Calculated properties

compound, space group, method, result, expt.
orthorhombic GdTa₂Ge, Cmcm, DFT (r2SCAN), mass density 11.89 g/cc; signed distance to the hull of all other phases (positive above) 36 meV atom⁻¹; cohesive energy (E_coh) 6.43 eV per atom; D(EF) 0.52 per eV per atom, -
monoclinic Sr₃Co₂RhO₉, Cm, r²SCAN+U, largest local moment 2.82 Bohr magnetons; magnetization 0.00 T; E(lowest non-FM order) − E(FM) -75 meV per magnetic atom, -
Co4Mn11O24, Cm, r²SCAN+U, largest local moment 4.12 Bohr magnetons; magnetization 0.73 T; E(lowest non-FM order) − E(FM) -31 meV per magnetic atom, -
Ti2N2ICl, P21/m, DFT (r2SCAN), total magnetic moment per atom 0.00 μB/atom, -
Ag7ZrF15, Cm, DFT (r2SCAN), ε∞ (r2SCAN) 5.57, -
cubic Ra₂CdWO₆, Fm3̄m, r²SCANh, theoretical band gap 4.40 eV, -
monoclinic As₂Se₂S, Cm, vdW-DF-cx, mass density 4.84 g/cc; signed distance to the hull of all other phases (positive above) 52 meV atom⁻¹, -
beta-CaB₄O₇, -, DFT (r2SCAN), formation energy from the elements -2.80 eV per atom, "CaB4O7 (P21/c): formation enthalpy = -798.8 kcal/mol (single crystal, 298 K)"
monoclinic Fe₄SiO₅(PO₄)F, C2, r²SCAN+U, mass density 4.01 g/cc; signed distance to the hull of all other phases (positive above) 29 meV atom⁻¹, -
Li3MoBr6, R32, r²SCAN+D4, volume per atom 23.5 A^3/atom, -
monoclinic NaClO₄·H₂O, C2/c, r²SCAN+rVV10, mass density 2.22 g/cc; signed distance to the hull of all other phases (positive above) 40 meV atom⁻¹; cohesive energy (E_coh) 3.20 eV per atom, NaClO4(H2O) (rhombohedral): density = 2.02 g/cm³
rhombohedral MgSi(OH)₆, R3, r²SCAN+D3, theoretical band gap 6.25 eV, -
monoclinic SrY₂Te₄, P2/m, DD-r²SCANH with spin-orbit coupling, theoretical band gap 1.43 eV, -
monoclinic Na₂CoO₃, Cc, DFT (r2SCAN), total magnetic moment per atom 0.00 μB/atom, -
hexagonal Rb₂NaP, P6₃/mmc, hybrid DFT (HSE06), theoretical band gap 0.90 eV, -
monoclinic CrGeO₄, Cm, r²SCAN+U, mass density 5.55 g/cc; signed distance to the hull of all other phases (positive above) 26 meV atom⁻¹; D(EF) 0.12 per eV per atom, -